DFT results

Q: What does DFT-PBEsol give for N incorporated on the O sublattice (N_O) (site 4 of 4) in Bi1 Gd1 O3 (space group #8) (16.7% N)?
A: The net spin moment of the cell is 15 μB and the largest spin moment on one atom is 6.843 μB.

Q: What does DFT-PBEsol give for Y incorporated on the Ca sublattice (Y_Ca) in Ca1 Ge1 Sr1 (space group #129) (1 in 8) (remark: doubtful: the moment doesn't fit the electron count, so bands are partly filled on this k-mesh)?
A: The net spin moment of the cell is 0.778 μB and the largest spin moment on one atom is 0.069 μB.

Q: What does SCAN+rVV10 give for a neutral Cs vacancy (V_Cs) (next to 6 F) in Cs4 F3 H1 (space group #221) (32-atom cell) (remark: doubtful: the run may have ended in a false, metastable or unconverged electronic or spin state)?
A: The net spin moment of the cell is 0.003 μB and the largest spin moment on one atom is 0.000 μB.

Task: estimate the mBEEF result for a neutral P vacancy (site 1 of 5) in B6P5As (space group Cm) (24-atom cell).
Answer: net spin moment of the cell 0.999 μB and largest spin moment on one atom 0.334 μB

Q: What does DFT-PBEsol give for S incorporated on the Cl sublattice (S_Cl) (site 2 of 3) in silver monochloride (AgCl) (space group #160) (1 in 12) (remark: doubtful)?
A: The net spin moment of the cell is 0.484 μB and the largest spin moment on one atom is 0.114 μB.

Q: What does PBEsol+U give for P incorporated on the S sublattice (P_S) (4-fold site) in Bi2 Br2 Mg1 Mn1 S4 (space group #12) (1 in 12) (remark: not the ground state)?
A: The net spin moment of the cell is 14 μB and the largest spin moment on one atom is 4.575 μB.

Q: What does r2SCAN+rVV10 give for Ru incorporated on the Ta sublattice (Ru_Ta) in sodium tetrathiotantalate (Na3TaS4) (space group #121) (1 in 5)?
A: The net spin moment of the cell is 1 μB and the largest spin moment on one atom is 0.507 μB.

Q: What does DFT-PBEsol give for C incorporated on the As sublattice (C_As) (site 2 of 3) in Al5 As6 In1 (space group #115) (1 in 12) (remark: doubtful)?
A: The net spin moment of the cell is 0.188 μB and the largest spin moment on one atom is 0.035 μB.

Q: What does SCAN+rVV10 give for S substituting for Se in CrSeI (space group P21/m) (1 in 8)?
A: The net spin moment of the cell is 24 μB and the largest spin moment on one atom is 3.155 μB.

Q: What does DFT (LDA) give for C substituting for N (site 2 of 4) in Ga2Al5N7 (space group Imm2) (2.86% C)?
A: The net spin moment of the cell is 0.999 μB and the largest spin moment on one atom is 0.275 μB.

Task: estimate the HSE12s result for a neutral H interstitial defect (H_i) in antiperovskite Co3PdN (35-atom cell) (remark: doubtful: the cells may be in different spin or electronic states, so their differences needn't come from the stated change).
Answer: net spin moment of the cell 44.11 μB and largest spin moment on one atom 2.270 μB

Q: What does DFT (r2SCAN) give for Fe incorporated on the Pd sublattice (Fe_Pd) in Pd1 Sr1 Te3 Zr1 (space group #11) (1 in 4) (remark: doubtful: the moment doesn't fit the electron count, so bands are partly filled on this k-mesh)?
A: The net spin moment of the cell is 2.779 μB and the largest spin moment on one atom is 2.997 μB.